We ran PET-OMat-S (machine-learned potential) on Ta₂AlC MAX phase and found that its volume is 14.5 Å³ per atom.
We ran HSE06 on the (010) surface of CdGeN2 (space group Pna21) (6.9 Å film) and found that its calculated smallest direct gap is 2.411 eV.
We ran HSE06 on Zr2Ni2GaSb (space group I-42d) (remark: doubtful: it includes the strain energy of another functional's geometry) and found that its formation energy is -0.84 eV per atom.
We ran PBEsol on a neutral Al vacancy defect (VAl) (next to 8 Ag and 4 Al) in Ag₄CuAl₃ intermetallic (space group P2/m) (32-atom simulation cell) and found that its density of states within about 0.4 eV of the Fermi level is 0.279 states/eV per atom.
When the (11-20) surface plane of NiAgCu₂ intermetallic (space group R3m) (5.3 Å thin film) is calculated with PBEsol, the surface energy is 1.68 J/m².
When a neutral Sb-on-Ga antisite (next to 2 P and 2 Sb) in InGaPSb (space group Pmm2) (32-atom cell, from the pure elements) is calculated with PBEsol, the formation energy is 1.36 eV.
When a neutral S vacancy defect (VS) (site 1 of 3) in ordered PbS₀.₆₂₅Se₀.₃₇₅ (space group P-1) (32 atoms per supercell, pure elements as reference) is calculated with PBEsol (remark: doubtful), the formation energy is 2.09 eV.
We ran r2SCAN+SOC on substitutional I on the Se site (ISe) in Hg₄S₂SeTe (space group Pmm2) (1 out of 4) (remark: doubtful: it includes the strain energy of another functional's geometry) and found that its substitution energy is 0.21 eV.
We ran PBEsol on the (11-20) surface plane of potassium sodium mercury bromide (KNaHg₂Br₆) (space group R-3) (14.2 Å thin film) and found that its electron affinity is 4.25 eV.
When substitutional Cd on the Zr site (CdZr) in β-ZrSi (space group Cmcm) (8.33% Cd substitution) is calculated with vdW-DF2, the density of states within about 0.4 eV of the Fermi level is 0.453 states/eV per atom.
When francium silver tin fluoride (FrAgSnF₆) (space group P312) is calculated with r²SCAN, the mean electron effective mass is 0.60 electron masses.
When the Ba₂NF (10-10) surface (space group R-3m) (5.7 Å thin film) is calculated with r²SCAN, the work function is 1.91 eV.
We ran r²SCAN on the (010) surface plane of cesium platinum oxide (Cs₄PtO₄) (space group C2/m) (9.9 Å thin film) and found that its surface energy is 0.48 J/m².
When the (100) surface plane of Fe₄RhPd₄ intermetallic (space group I4/mmm) (7.9 Å thin film) is calculated with BLYP, the work function is 4.12 eV.
We ran HISS on substitutional La on the Ba site (LaBa) in double perovskite Ba₂NiOsO₆ (1 out of 8) and found that its net spin moment of the cell is 17 μB and its largest spin moment on one atom is 1.798 μB.
We ran PBEsol on a neutral Au antisite on the vanadium site (Au_V) in vanadium gold silicide (V₆AuSi) (space group Pm-3) (32 atoms per supercell, pure elements as reference) and found that its formation energy is 0.46 eV.
When a neutral Br vacancy defect (VBr) (6-fold site) in potassium gallium bromide (K₄GaBr₅) (space group I4) (30 atoms per supercell, pure elements as reference) is calculated with HSE06, the formation energy is 3.88 eV.
We ran HSE06 on a neutral P vacancy defect (VP) (3-fold site) in CaAsP₂ (space group P-1) (32 atoms per supercell, pure elements as reference) (remark: doubtful: it includes the strain energy of another functional's geometry) and found that its formation energy is 2.11 eV.
When substitutional Cu on the Ir site (CuIr) in magnesium iridium germanide (MgIrGe) (space group P4/nmm) (1 out of 8) is calculated with MACE-MPA-0 (machine-learned potential), the substitution energy is 1.16 eV.
We ran LDA on the (001) surface of SrZnF4 (space group I41/a) (5.8 Å film) and found that its calculated band gap is 4.85 eV.
When Rb substituting for Ba (12-fold site) in Ba3SrNb2O9 (space group P-3m1) (1 in 9) is calculated with DSH (remark: doubtful: the k-mesh, or the interpolation on it, may be too coarse), the calculated gap between filled and empty levels is 0.474 eV.
We ran HSE06 on a (10-10)-oriented film of ruthenium boride (RuB) (~12 Å thick, outermost B replaced by Ga) and found that its calculated band gap is 0.00 eV.
We ran DD-r2SCANH on a neutral Li interstitial (Liᵢ) in francium osmium fluoride (FrOsF₆) (space group R-3) (24-atom simulation cell) (remark: doubtful) and found that its calculated widest gap near the Fermi level is 2.854 eV.
When a neutral Ga vacancy defect (VGa) (site 1 of 4) in ordered GaTe₀.₂₅S₀.₇₅ (space group P3m1) (32 atoms per supercell, pure elements as reference) is calculated with MACE-MPA-0+D3(BJ) (machine-learned potential), the formation energy is 2.81 eV.
We ran HSE03 on substitutional Au on the Cu site (AuCu) (next to 2 Cu and 10 Pd) in Pd₅Cu₃ intermetallic (space group Cmmm) (1 out of 12) and found that its density of states within about 0.4 eV of the Fermi level is 0.565 states/eV per atom.
When Ir₂CoAl intermetallic (space group P3m1) is calculated with HSE06, the density of states within about 0.2 eV of the Fermi level is 0.393 states/eV per atom and the spin polarisation near the Fermi level is 13.03 %.
We ran HSE06 on the (100) surface of Cs2CuMnCl6 (space group I4/mmm) (3.6 Å film) and found that its electron affinity is 4.74 eV.
When iron indium nitride (Fe₇InN₂) (space group Fm-3m) is calculated with PBEsol+SOC, the net magnetic moment is 1.54 μB per atom.
We ran r²SCAN on substitutional Zn on the Co site (ZnCo) (4-fold site) in yttrium cobalt phosphide (YCo₂P₂) (space group P4/nmm) (1 out of 16) and found that its lattice constant a is 3.919 Å, its lattice constant c is 9.042 Å, its mean distance from the doped site to its 4 nearest neighbours is 2.432 Å and its change in volume per atom is 1.027 %.
We ran r²SCAN on substitutional Br on the O site (BrO) (next to 1 Ir) in barium iridium oxide (Ba₂IrO₄) (space group I4/mmm) (1 out of 20) and found that its lattice constant a is 4.051 Å, its lattice constant c is 13.67 Å, its mean distance from the doped site to its nearest neighbour is 2.514 Å and its change in volume per atom is 4.506 %.
We ran BEEF-vdW on substitutional Ni on the Pt site (NiPt) in ZrPtIn intermetallic (space group F-43m) (1 out of 8) (remark: doubtful: the average over energy may be far from the value at the Fermi level itself, and can even change the other way) and found that its density of states within about 0.4 eV of the Fermi level is 1.208 states/eV per atom.
When a neutral Ru vacancy defect (VRu) in barium ruthenium oxide (Ba₃Ru₂O₇) (space group I4/mmm) (24-atom simulation cell) is calculated with PBEsol (remark: doubtful), the density of states within about 0.4 eV of the Fermi level is 0.462 states/eV per atom, the spin polarisation near the Fermi level is 39.14 %, the net spin moment of the cell is 1.657 μB and the largest spin moment on one atom is 1.000 μB.